* hexagonal Mg-Cd-Cu-Ga compound MgCdCu3Ga (P6_3mc): r2SCAN+D4 density of states within about 0.4 eV of the Fermi level 0.192 states/eV per atom
* tetragonal Mn4IrCoSi2 (manganese iridium cobalt silicide) (P-4m2), platinum substitutional on iridium (PtIr), 1-in-4 replacement: PBEsol density of states within about 0.4 eV of the Fermi level 0.667 states/eV per atom, spin polarisation near the Fermi level 73.68 %, net spin moment of the cell 25 μB, largest spin moment on one atom 2.691 μB
* AsP (R-3m), S substituting for P, 1 in 26: HSE06+D3(BJ) density of states within about 0.4 eV of the Fermi level 0.134 states/eV per atom
* tetragonal Ag3GeS4 (I-42m): r2SCAN+SOC density of states within about 0.4 eV of the Fermi level 0.530 states/eV per atom
* hexagonal YMnC2 (yttrium manganese carbide) (P6_3/mmc), neutral manganese-site vacancy (VMn), 32-atom simulation cell: AM05 density of states within about 0.4 eV of the Fermi level 0.485 states/eV per atom, spin polarisation near the Fermi level -2.97 %, net spin moment of the cell 14.73 μB, largest spin moment on one atom 2.318 μB
* hexagonal Mg-Pd-Au compound MgPd3Au3 (P6_3/m), silver substitutional on palladium (AgPd), 1-in-12 replacement: PBEsol density of states within about 0.4 eV of the Fermi level 0.344 states/eV per atom
* trigonal Hf2ZrNb2S10 (hafnium zirconium niobium sulfide) (P3m1), neutral sulfur-site vacancy (VS) (site 6 of 10), 45-atom simulation cell: r2SCAN+D3(BJ) density of states within about 0.4 eV of the Fermi level 0.422 states/eV per atom
* L12 Ni3Pt, iron substitutional on nickel (FeNi), 1-in-24 replacement: HISS (remark: doubtful: the cells may be in different spin or electronic states, so their differences needn't come from the stated change) density of states within about 0.4 eV of the Fermi level 0.295 states/eV per atom, spin polarisation near the Fermi level -39.93 %, net spin moment of the cell 26.96 μB, largest spin moment on one atom 3.677 μB
* tetragonal NbTi4CN4 (I4/mmm): PBEsol density of states within about 0.4 eV of the Fermi level 0.407 states/eV per atom
* Sr3Zn8Ga3 (C2/m), neutral B interstitial, 28-atom cell: vdW-DF3-opt1 density of states within about 0.4 eV of the Fermi level 0.415 states/eV per atom
* monoclinic Co3Ni2ZnSi9 (cobalt nickel zinc silicide) (C2/c), large pair separation: PBEsol density of states within about 0.4 eV of the Fermi level 0.323 states/eV per atom
* cubic Na16Ba6N (sodium barium nitride) (Im-3m), neutral barium self-interstitial (Ba_i), 46-atom simulation cell: r2SCAN density of states within about 0.4 eV of the Fermi level 0.748 states/eV per atom
* ZrVCu2Ge4 (P4mm), In substituting for Ge (next to 4 Cu and 4 V), 1 in 16: HSE06 density of states within about 0.4 eV of the Fermi level 0.245 states/eV per atom
* tetragonal ordered ScAs0.5Sb0.5 (P4/mmm): rev-vdW-DF2 density of states within about 0.4 eV of the Fermi level 0.173 states/eV per atom
* CuCr2Te4 (I41/amd), Fe substituting for Cu, 1 in 4: r2SCAN (remark: doubtful) density of states within about 0.4 eV of the Fermi level 0.298 states/eV per atom, spin polarisation near the Fermi level 17.40 %, net spin moment of the cell 26.04 μB
* PtSeTe (P3m1), neutral Pt vacancy (site 3 of 5), 45-atom cell: r2SCAN density of states within about 0.4 eV of the Fermi level 0.352 states/eV per atom
* hexagonal Ni7B3 (nickel boride) (P6_3mc), neutral nickel-site vacancy (VNi) (site 1 of 3), 40-atom simulation cell: r2SCAN density of states within about 0.4 eV of the Fermi level 0.570 states/eV per atom
* B2 VRu (Pm-3m), Mg substituting for V, 1 in 16: r2SCAN (remark: doubtful) density of states within about 0.4 eV of the Fermi level 1.295 states/eV per atom
* cubic Fe-Co-Ni compound FeCoNi6 (Fm-3m): rVV10 density of states within about 0.4 eV of the Fermi level 1.207 states/eV per atom, spin polarisation near the Fermi level -69.53 %, largest spin moment on one atom 2.809 μB
* tetragonal Ti-Pd-Al compound Ti2PdAl8 (P4/mmm): r2SCAN+rVV10 density of states within about 0.4 eV of the Fermi level 0.453 states/eV per atom
* YGeBi (Cmcm), neutral Y-on-Bi antisite, 30-atom cell: r2SCAN density of states within about 0.4 eV of the Fermi level 0.386 states/eV per atom
* orthorhombic BaGa2Ge2 (barium gallium germanide) (Cmcm), neutral barium-site vacancy (VBa), 30-atom simulation cell: r2SCAN+SOC density of states within about 0.4 eV of the Fermi level 0.210 states/eV per atom
* hexagonal V-Ni compound VNi7 (P-6m2): vdW-DF3-opt1 density of states within about 0.4 eV of the Fermi level 1.581 states/eV per atom
* Ag2CuSnS4 (I-4), neutral Sn-on-Ag antisite (site 1 of 2), 32-atom cell: LDA density of states within about 0.4 eV of the Fermi level 0.359 states/eV per atom